- HfSn2 [P6222], (0001) surface: DFT-r2SCAN work function 4.01 eV
- Mo2S3 [#11]: DFT-PBEsol incompressibility 117 GPa
- Mo2AlKO8 [#164]: DFT-HSE06 average volume per atom 16.1 Å³ per atom
- Co4Y3 [#71]: DFT-r2SCAN total magnetic moment per atom 0.00 μB/atom
- Sb4S3 [#62]: r2SCAN+D4 total magnetic moment per atom 0.00 μB/atom
- NiAs-type AlP: DFT-r2SCAN ρ_calc 3.01 g/cm³, decomposition energy (negative if stable) 309 meV atom⁻¹, cohesive energy 3.92 eV/atom, DOS at the Fermi level 0.10 per eV per atom [expt.: AlP (F-43m): cohesive energy 193 kcal/mol (four-coordinate structure); AlP (cubic, F-43m): density 2.4 g/cm³ (300 K)]
- stannite HgCu2GeS4: r2SCAN's bands fitted to HSE06's (with spin-orbit coupling) Eg of the adopted band structure in HSE06 with spin-orbit interaction 1.17 eV
- W2Ca2SrBa3O12 [#6]: r2SCAN+rVV10 total magnetic moment per atom 0.00 μB/atom
- Ca4OF6 [#137]: DFT-r2SCAN total magnetic moment per atom 0.00 μB/atom
- TiScB4 [#191]: r2SCAN+rVV10 elastic shear modulus 242 GPa, Young's modulus (Y) 536 GPa
- SnPdF6(11-23) surface [#148]: DFT-r2SCAN surface energy per unit area 0.63 J/m^2
- MoCa3O6 [#14]: r2SCAN, harmonic lowest zone-center optical phonon frequency from r2SCAN (imaginary modes shown as negative) 85 cm^-1, highest optical phonon frequency at the Gamma point calculated with r2SCAN without LO/TO splitting 780 cm^-1, lowest r2SCAN vibrational frequency among modes that double the unit cell (negative for an imaginary mode) 60 cm^-1, r²SCAN minimum phonon frequency (negative if imaginary, otherwise set to 0) 0 cm^-1, maximum phonon energy ħω_max (r²SCAN) 784 cm^-1, phonon DOS centroid (r2SCAN) 334 cm^-1
- BiPS4 [#73]: DFT-HSE06 calculated band gap 2.29 eV
- Zn3Ag4 [#139]: phonons alone in r2SCAN, at 300 K electron mean free path λ (300 K) 19.0 nm, ρph(300 K) from r2SCAN with any SOC correction 4.97 μΩ-cm
- Hf3MgN4 [#139]: DFT-r2SCAN total magnetic moment per atom 0.00 μB/atom
- Mo4Sc3 [#139], gap: HSE06, wavelength: 365, period: 100, width: 30, height: 150: Meep, on PBEsol extinction ratio of the wire-grid polariser at a wavelength of 365 nm 38.0 dB, 365 nm transmittance as a wire-grid polarizer 66 %